| formula | space group | method | heat of formation [eV/atom] |
|---|---|---|---|
| Ti2Ni7 | Fmmm | DFT-PBEsol | -0.35 |